GGA-PBEsol predicts that the (110) surface of Ge2N2O (Cmc21) (14.8 Å film) has a specific surface energy of 1.4 J/m^2.